Simulation summary

Cs4TlI5 (space group I4, No. 79) / PET-OMat-S (machine-learned potential) / elastic stiffness coefficient c44: 2.07 GPa / highest Γ-point phonon frequency of the simulation cell: 64.00 cm-1 / Poisson's ratio (Voigt–Reuss–Hill average): 0.297 / longitudinal wave speed c_L in a polycrystal: 1.830 km/s / polycrystalline transverse sound velocity: 0.983 km/s / Debye temperature from elastic constants: 84.47 K
SrZnPt2Sn (space group I-4m2, No. 119) / PBEsol / theoretical band gap: 0.00 eV